Computed values

1. chalcopyrite AgFeSe2 [I-42d]: HISS calculated band gap 2.13 eV [measured: band gap 0.23 eV (chalcopyrite)]
2. CrB-type niobium monoboride [Cmcm]: r²SCAN resistivity at 300 K 9.7 μΩ cm [measured: resistivity 64.5 μΩ cm (CrB type, ceramic, hot-pressed)]
3. Sc3Cu2Zn3 [P-62m], using the Sc3Pd2Zn3 cell parameters: GGA-PBEsol density of states within about 0.2 eV of the Fermi level 0.894 states/eV per atom
4. Ca2AgCuS4 [C2/m]: HSE elastic Debye temperature 315.7 K
5. Ba3SnS4 [Pmm2], pressurized to 4 GPa: GGA-PBEsol calculated band gap 0.91 eV
6. Ra2YMoO6 [Fm-3m], biaxially strained by +1.5% in the (001) plane: GAM density of states within about 0.2 eV of the Fermi level 0.475 states/eV per atom, energy relative to the unstrained cell 4.811 meV/atom, mean in-plane stress, positive in tension 3.488 GPa
7. Zn2Sn2As3Sb [C2]: HSE calculated band gap 0.48 eV
8. Mg2Cd3Se3S2 [Cm]: GGA-PBEsol longitudinal speed of sound in a polycrystal 4.114 km/s, transverse speed of sound in a polycrystal 1.909 km/s, elastic Debye temperature 216.6 K